An O atom (bonded to 2 Ga and 1 Zn; 3.89 Å from the defect) at an O vacancy (charge 0; the missing O was bonded to 1 In, 1 Ga and 1 Zn; nearest metals In at 1.5 Å, Zn at 1.7 Å, Ga at 2.7 Å, Zn at 2.9 Å and Zn at 3.5 Å) in amorphous InGaZnO4 of low density (4.75 g/cm³) was studied in DFT (r2SCAN) (remark: not checked against measurements; a learned potential made the glass; includes a lasting rearrangement of the glass; with the core hole its sign may differ), where its O 1s BE shift (initial state only) vs. mean O BE of the defect-free film equals -0.11 eV and its O 1s binding energy shift without final-state effects, relative to the same atom in the absence of the defect equals -0.20 eV.